Compound, Space group, System, Functional, Remark, Specific surface energy [J/m²], lab value
(001)-oriented BaMoS4 surface, I4_1/a, film 12.2 angstroms in thickness, PET-OMat-S (machine-learned potential), -, 0.12, -
(110)-oriented chalcopyrite MgSiN2 surface, -, film 9.8 angstroms in thickness, r2SCAN, doubtful: it includes the strain energy of another functional's geometry, 2.25, -
(001)-oriented trirutile MgTa2O6 surface, -, film 4.6 angstroms in thickness, SevenNet-l3i5 (machine-learned potential), -, 2.41, -
(001)-oriented MgHf2O5 surface, Cmcm, film 10.5 angstroms in thickness, PW91, doubtful: it includes the strain energy of another functional's geometry, 1.80, -
(001)-oriented B20 MnSi surface, -, film 6.8 angstroms in thickness, PBEsol, doubtful: it includes the strain energy of another functional's geometry, 2.44, -
(001)-oriented BaLa2HfO6 surface, P2_1/c, film 4.4 angstroms in thickness, WC, doubtful: it includes the strain energy of another functional's geometry, 1.36, -
(11-20)-oriented RbSrCO3F surface, P-6m2, film 13.2 angstroms in thickness, PBEsol, -, 0.45, -
α-Zr, P63/mmc, "(10-10) surface, 11.0 Å film", PBEsol, -, 1.83, "Zr (α (hcp), P63/mmc): mean surface energy 1.9 J/m²"
KLuF4, R-3m, "(11-20) surface, 7.8 Å film", PBE, -, 0.31, -
Ta2Ga3, P4/m, "(100) surface, 22.4 Å film", PBE, -, 1.49, -
K, Im-3m, "(111) surface, 7.6 Å film", revPBE, -, 0.25, K (Im-3m): mean surface energy 0.12 J/m²
(10-10)-oriented HfMnGe surface, P-62m, film 17.0 angstroms in thickness, PBEsol, -, 2.45, -
(0001)-oriented hexagonal close-packed Li surface, -, film 10.2 angstroms in thickness, MEAM (force field), -, 0.37, -
(110)-oriented fcc Ir surface, Fm-3m, film 6.8 angstroms in thickness, revPBE, doubtful: it includes the strain energy of another functional's geometry, 2.64, -
(11-20)-oriented InAl2Sb3 surface, P3m1, film 4.5 angstroms in thickness, LDA, doubtful: it includes the strain energy of another functional's geometry, 0.56, -
Mg4ZnO5, C2/m, "(100) surface, 17.2 Å film", PBEsol, -, 3.09, -
(11-20)-oriented Sr2PtAgAs2 surface, P-6m2, film 4.3 angstroms in thickness, PBEsol, -, 0.87, -
(100)-oriented cristobalite SiO2 surface, P4_12_12, film 10.1 angstroms in thickness, PBEsol, -, 1.89, SiO2 (phase not stated): mean surface energy 0.287 J/m² (surface free energy in vacuo)
(010)-oriented PdNiTe4 surface, C2/m, film 6.0 angstroms in thickness, PBE, -, 0.51, -
(010)-oriented CaZnF4 surface, Cmmm, film 14.1 angstroms in thickness, PET-MAD-S 1.6 (machine-learned potential), -, 0.56, -
TaSi2, I4/mmm, "(100) surface, 9.8 Å film", PBE, -, 2.46, -
(100)-oriented ordered AlP0.8As0.2 surface, Imm2, film 3.9 angstroms in thickness, PET-OMAD-S (machine-learned potential), -, 0.81, -
K2Pb2PSb, P3m1, "(11-20) surface, 6.7 Å film", PBE, -, 0.27, -
hcp Al, P63/mmc, "(11-20) surface, 15.8 Å film", PBE, -, 0.97, "Al (fcc, Fm-3m): mean surface energy 1.169 J/m² (polycrystal, ultrasonic measurement)"
(110)-oriented cubic SbNa3 surface, -, film 8.0 angstroms in thickness, PBE, -, 0.40, -
(001)-oriented beta-Ag2Te surface, P2_1/c, film 15.2 angstroms in thickness, PET-OMat-S+D3(BJ) (machine-learned potential), -, 0.74, -
(100)-oriented VWN2 surface, Imm2, film 5.7 angstroms in thickness, PBE, -, 2.57, -
ZnSiN2, P3m1, "(11-20) surface, 9.1 Å film", PET-OMat-S (machine-learned potential), -, 0.95, -
(11-20)-oriented MnCo surface, P-6m2, film 7.3 angstroms in thickness, PBEsol, doubtful, 3.83, -
(010)-oriented ordered ZnS0.5Se0.5 surface, Cm, film 7.8 angstroms in thickness, PET-OMAD-S (machine-learned potential), -, 0.43, -
(110)-oriented fluorite-type PtAl2 surface, -, film 10.4 angstroms in thickness, MACE-MPA-0 (machine-learned potential), -, 1.15, -
SnPb2Ge3, I-4m2, "(100) surface, 6.7 Å film", LDA, doubtful: it includes the strain energy of another functional's geometry, 0.74, -